With MACE-MPA-0 (machine-learned potential), we obtain for Pt incorporated on the Rh sublattice (Pt_Rh) (site 2 of 3) in Sr2Rh4InAs3 (C222) (sublattice concentration 1/12) a substitution energy E_sub of 0.25 eV. With HSE06, we obtain for In incorporated on the Sn sublattice (In_Sn) in RuSn2 (I4/mcm) (sublattice concentration 1/16) (remark: doubtful: it includes the strain energy of another functional's geometry) a substitution energy E_sub of 0.21 eV.